{"compound": "Al3N2P", "space_group": "Cm", "system": "neutral P vacancy defect (site 1 of 2), 36-atom cell", "method": "PBEsol+D3", "net spin magnetization integrated over the cell [μB]": 0.974, "maximum spin magnetic moment on a single atom [μB]": 0.254}
{"compound": "Sn3Se4", "space_group": "C2/m", "system": "(110) surface, 3.8 Å film", "method": "r²SCAN", "electron affinity (EA) [eV]": 4.62}
{"compound": "H2MoO3Cl2", "space_group": "Pmn21", "system": "Ta substituting for Mo, 1 in 4", "method": "TASK", "net spin magnetization integrated over the cell [μB]": 1.001, "maximum spin magnetic moment on a single atom [μB]": 0.698}
{"compound": "Ti4Co", "space_group": "I4/m", "method": "AM05", "density of states within about 0.4 eV of the Fermi energy [states/eV per atom]": 1.368}
{"compound": "ordered W0.5Mo0.5SSe", "space_group": "P3m1", "system": "Sb substituting for Se (next to 3 W), 25% Sb", "method": "GGA-PBEsol", "calculated electronic gap between occupied and empty levels [eV]": 0.000}
{"compound": "Co3Rh2PtNi2", "space_group": "Cm", "method": "PET-OMat-S (machine-learned potential)", "transverse wave speed cT in a polycrystalline solid [km/s]": 2.834, "Debye temperature (elastic) [K]": 404.5}
{"compound": "Nb3ReSe8", "system": "W substituting for Nb (site 3 of 3) in a sheet, 1 in 9", "method": "GGA-PBEsol", "lattice parameter a [angstrom]": 3.345, "b-axis lattice constant [angstrom]": 11.60, "thickness d from the bottommost to the topmost atom [angstrom]": 3.450, "mean dopant-site bond length (CN = 6) [angstrom]": 2.545, "change in the in-plane area per atom [%]": -0.894}
{"compound": "antiperovskite Sr3SnO", "space_group": "Pm-3m", "system": "S substituting for Sn, 1 in 8", "method": "HSE", "net spin magnetization integrated over the cell [μB]": 1.999, "maximum spin magnetic moment on a single atom [μB]": 0.025}
{"compound": "PdNi4", "system": "(110) thin film, about 9 Å thick ({100} on the underlying cubic axes), with Fe for the outermost Pd", "method": "HSE", "calculated electronic band gap [eV]": 0.00}
{"compound": "MnCo4Pd(110)", "space_group": "P2/m", "system": "4.4 Å film", "method": "LDA+SOC", "workfunction [eV]": 4.82}
{"compound": "PtCo7Si3Ge", "space_group": "Pm", "system": "neutral B interstitial defect, 24-atom cell", "method": "GGA-PBEsol", "density of states within about 0.4 eV of the Fermi energy [states/eV per atom]": 0.792, "electron spin polarization in an energy window around EF [%]": -13.91, "net spin magnetization integrated over the cell [μB]": 4.327, "maximum spin magnetic moment on a single atom [μB]": 0.566}
{"compound": "NbW3S7Se", "space_group": "P3m1", "system": "I substituting for Se, 1 in 4", "method": "rev-vdW-DF2", "substitutional energy [eV]": 0.11}